DFT results

When Ag4Au4Ga2Sb (C2/m) is calculated with r2SCAN-L (remark: doubtful: the k-mesh, or the interpolation on it, may be too coarse), the DOS within ~0.4 eV of E_F is 0.310 states/eV per atom.
We ran PBEsol on Ag-site Cr in L12 Ag3In (substitution level 1/24) and found that its spin polarization near E_F is 2.04 % and its largest on-site spin moment is 3.679 Bohr magnetons.
When Ta2MnAu9 (P4/mmm) is calculated with r²SCAN (remark: doubtful), the total magnetic moment per atom is 0.66 μB per atom.
When TiBiSe2 (P-6m2) is calculated with SevenNet-l3i5 (machine-learned potential), the atomic volume is 24.4 Å3/atom.
We ran r²SCAN on a neutral K vacancy in CsKIn2Pb2 (P4mm) (24-atom cell) and found that its mean radial displacement of the defect's first coordination shell (positive outward) is -0.053 Å and its maximum host-atom displacement Δr_max is 0.092 Å.
We ran PBEsol on the (001) surface of Ti2Nb3N5 (C2/m) (4.8 Å film) and found that its DOS within ~0.2 eV of E_F is 0.512 states/eV per atom.
When a neutral vacant Pt site in Sc2Pt2In (P4/mbm) (30-atom supercell, referenced to the pure elements) is calculated with MACE-MPA-0 (machine-learned potential), the defect formation energy is 2.07 eV.
When Sc-site Ta (15-fold site) in Sc2Ni12P7 (P-6) (substitution level 1/4) is calculated with r2SCAN+SOC, the DOS within ~0.4 eV of E_F is 0.487 states/eV per atom.